Q: What does transition-state theory on r2SCAN+rVV10 give for H2 adsorbed on a full inhibitor layer of HCOOH (bound by HCOOH + OH* → CHO2* + H2O; 1.4 per nm²) on methylated a-SiO2 representing SiOCH, with surface densities of 2.8 nm⁻² for Si-CH3 and 1.4 nm⁻² for OH (supercell area 1.45 nm², p_gas = 10 Pa) (remark: this method missed its lab check on layers' densities and losses; one patch of a glass that a learned potential made; the slab may have a lower form)?
A: The log10(θ) at adsorption-desorption equilibrium for the intact molecule, 250 °C, reactions ignored is -7.1.